DFT results

CaTiH6 (space group R-3, #148) by DFT (LDA) -> volume 9.4 Å³ per atom